Calculated properties

When rhombohedral Cr3 Fe1 Mn2 O8 (#166) is calculated with r2SCAN+U, the ρ is 4.92 g/cm³ and the ΔE vs. competing phases is 3 meV per atom.